{"formula": "NiFe3O5F", "sg": "C2, No. 5", "xc": "r2SCAN+U fit to orders", "magnon bandwidth by the fit to orders [meV]": 111, "Curie-Weiss temperature by the fit to orders [K]": -927, "magnon speed by the fit to orders [km/s]": 30.7, "mean-field Néel temperature by the fit to orders [K]": 965}
{"formula": "SrYCoMnO6", "sg": "P-1, No. 2", "xc": "r2SCAN+U", "volume [Å³/atom]": 11.1}
{"formula": "U2TiO6", "sg": "Ccce, No. 68", "xc": "r2SCAN", "formation energy [eV/atom]": -3.53}
{"formula": "Au2ReCl6", "sg": "P21/m", "xc": "r2SCAN+rVV10", "volume [Å³/atom]": 26.0}
{"formula": "Bi2Sn2Se2S3", "sg": "Pnma", "xc": "r2SCAN+rVV10", "net magnetic moment [μB/atom]": 0.00}
{"formula": "ZrW2Si6", "sg": "I4/mmm, No. 139", "case": "no spin", "xc": "r2SCAN", "shear modulus [GPa]": 162, "Young's modulus [GPa]": 379}
{"formula": "UMnB4", "sg": "Cmmm, No. 65", "xc": "PBE", "volume [Å³/atom]": 9.5}
{"formula": "ThOs3B2", "sg": "P6/mmm, No. 191", "case": "compare: mixture", "xc": "RPBE against the same mixture", "energy in RPBE above the mixture of its competing phases [meV per atom]": 72}
{"formula": "Tl2NiMnCl6", "sg": "P4/mbm, No. 127", "xc": "r2SCAN+U", "calculated least direct gap [eV]": 2.63}
{"formula": "Sr3Dy2O6", "sg": "R-3c, No. 167", "xc": "HSE06", "formation energy [eV/atom]": -3.08}
{"formula": "Gd7P3Se6", "sg": "P-31m", "xc": "PBE", "largest atomic moment [μB]": 6.91, "magnetisation [T]": 0.00, "lead of parallel spins over the best other order [meV per magnetic atom]": -5}
{"formula": "Th2PtSi3", "sg": "P6/mmm", "xc": "r2SCAN", "volume [Å³/atom]": 21.0}
{"formula": "Ba3VO5", "sg": "I4/mcm, No. 140", "xc": "PBE", "volume [Å³/atom]": 17.8}
{"formula": "VSbO3", "sg": "R-3, No. 148", "xc": "HSE06", "calculated least direct gap [eV]": 2.64}
{"formula": "cobalt(III) oxyfluoride", "sg": "Cm, No. 8", "xc": "r2SCAN+U+rVV10", "volume [Å³/atom]": 11.3}
{"formula": "Tl2CdSiSe4", "sg": "I-42m, No. 121", "xc": "HSE06", "calculated band gap [eV]": 1.26}
{"formula": "CsFeZrTe3", "sg": "Cmcm, No. 63", "xc": "r2SCAN", "net magnetic moment [μB/atom]": 0.00}
{"formula": "perovskite-type CeRh3B", "case": "(111) facet", "xc": "r2SCAN", "surface energy [J/m2]": 1.90}
{"formula": "stannic selenide", "sg": "I-42d, No. 122", "xc": "HSE06", "net magnetic moment [μB/atom]": 0.00}
{"formula": "Rb3I2Cl3", "sg": "Cmcm", "xc": "PBE", "formation energy [eV/atom]": -1.46}
{"formula": "wurtzite gallium monoarsenide", "case": "gap: HSE06, wavelength: 589, thickness: 500", "experiment": "GaAs (F-43m): refractive index 3.6 (at 1-2 THz)", "xc": "an independent-particle absorption spectrum (r2SCAN, shifted to HSE06's gap)", "calculated height of the onset of absorption above the band gap [eV]": 0.12, "spread of the onset of absorption between polarisations [eV]": 0.16, "absorption coefficient at 589 nm [per μm]": 4.13, "limiting solar efficiency of a film 500 nm thick [%]": 29.3, "refractive index at 589 nm": 3.59, "birefringence at 589 nm": 0.088}
{"formula": "CdClF", "sg": "P213, No. 198", "case": "species: Cl2, start: crystal", "xc": "r2SCAN", "remark": "the crystal is unstable", "energy to give off Cl2 [eV per molecule]": 3.99}
{"formula": "NiMnF4", "sg": "I41md", "xc": "r2SCAN", "volume [Å³/atom]": 12.0}
{"formula": "TaNCl2", "sg": "P21/m, No. 11", "xc": "r2SCAN+rVV10", "formation energy [eV/atom]": -1.46}